Computed values

| Compound | Space group | System | Method | Remark | Result |
|---|---|---|---|---|---|
| monoclinic Nb2MoSiGe5 | No. 5 | - | r2SCAN | - | incompressibility 166 GPa |
| monoclinic Al4N3P | No. 8 | - | LAK | - | E_onset (α = 10 μm⁻¹) 4.630 eV; optical reflectance for 589 nm light 16.93 %; n at 589 nm 2.398; extinction coefficient k at 589 nm 0.015; n at 193 nm 2.844; extinction coefficient k at 193 nm 1.300 |
| PdAgCuO4 | Imma | +1% biaxial strain in the (001) plane | r2SCAN | - | maximum first-shell Cu–neighbour separation r_max 1.916 Å; εzz (z normal to the (001) plane) -1.375 % |
| rhombohedral hafnium titanium tin sulfide (HfTiSnS6) | No. 148 | +2.25% uniaxial strain along [11-20] | rev-vdW-DF2 | doubtful: the gap is so narrow that the bands may be crossed or inverted | calculated smallest direct gap 0.626 eV |
| monoclinic Cd4S2SeTe | No. 5 | - | PET-MAD-S 1.6+D3(BJ) (machine-learned potential) | - | formation energy per atom -0.73 eV atom⁻¹ |
| cubic cesium gallium chloride (CsGaCl3) | No. 221 | started as P1 | r2SCAN | - | mass density 3.767 g/cc; mean nearest-neighbor separation 2.786 Å; a 5.145 Å; smallest separation between any gallium atom and another atom 2.573 Å |
| tetragonal beryllium cadmium selenide (BeCdSe2) | No. 122 | - | PBEsol | without LO-TO splitting | highest-frequency Γ mode without LO–TO splitting 503 cm-1 |
| tetragonal AuAg intermetallic | No. 129 | - | r2SCAN | - | V/N 17.6 Å³/atom |